Computed values

Task: estimate the r2SCAN+U result for Pu2Rb2O5 (P4/mmm).
Answer: Rb 4p electron count per atom (filled states) 5.9, occupied Rb 4p band center relative to the valence band maximum -10.69 eV, Pu 6d electron count per atom (filled states) 1.6, occupied Pu 6d band center relative to the valence band maximum -3.59 eV, Pu 5f electron count per atom (filled states) 4.8 and occupied Pu 5f band center relative to the valence band maximum -1.84 eV

Q: What does DFT-r2SCAN give for Sn2In3Ca (Cmmm)?
A: The In 5s electron count per atom (filled states) is 1.4, the occupied In 5s band center relative to the Fermi level is -4.78 eV, the In 5p electron count per atom (filled states) is 2.0, the occupied In 5p band center relative to the Fermi level is -3.22 eV, the Sn 5s electron count per atom (filled states) is 1.6 and the occupied Sn 5s band center relative to the Fermi level is -6.63 eV.

Task: estimate the r2SCAN+rVV10 result for Rb3K4AgBr8 (C2/m).
Answer: Rb 4p electron count per atom (filled states) 6.0, occupied Rb 4p band center relative to the valence band maximum -9.37 eV, K 3p electron count per atom (filled states) 6.0, occupied K 3p band center relative to the valence band maximum -12.23 eV, Ag 4d electron count per atom (filled states) 10 and occupied Ag 4d band center relative to the valence band maximum -1.58 eV

Task: estimate the DFT-r2SCAN result for Ru4BiYb3O14 (R-3m).
Answer: Yb 5d electron count per atom (filled states) 1.0, occupied Yb 5d band center relative to the Fermi level -4.90 eV, Yb 4f electron count per atom (filled states) 13.3, occupied Yb 4f band center relative to the Fermi level -1.82 eV, Bi 6s electron count per atom (filled states) 1.7 and occupied Bi 6s band center relative to the Fermi level -9.00 eV

Task: estimate the r2SCAN+rVV10 result for Au3Nd3Sb4 (I-43d).
Answer: Nd 5d electron count per atom (filled states) 2.2, occupied Nd 5d band center relative to the valence band maximum -2.51 eV, Au 5d electron count per atom (filled states) 9.6, occupied Au 5d band center relative to the valence band maximum -5.06 eV, Sb 5s electron count per atom (filled states) 1.6 and occupied Sb 5s band center relative to the valence band maximum -9.13 eV

Q: What does DFT-r2SCAN give for SnWTi2 (P4/mmm)?
A: The Sn 5p electron count per atom (filled states) is 3.1 and the occupied Sn 5p band center relative to the Fermi level is -3.58 eV.

Q: What does DFT-r2SCAN give for Zn4CsP3 (P4/mmm)?
A: The Cs 5p electron count per atom (filled states) is 6.0, the occupied Cs 5p band center relative to the valence band maximum is -9.17 eV, the Zn 3d electron count per atom (filled states) is 10, the occupied Zn 3d band center relative to the valence band maximum is -7.40 eV, the P 3p electron count per atom (filled states) is 4.7 and the occupied P 3p band center relative to the valence band maximum is -2.80 eV.

Q: What does DFT-r2SCAN give for CaSi6N8 (Imm2)?
A: The Si 3p electron count per atom (filled states) is 1.3, the occupied Si 3p band center relative to the valence band maximum is -4.83 eV, the N 2p electron count per atom (filled states) is 4.6 and the occupied N 2p band center relative to the valence band maximum is -3.69 eV.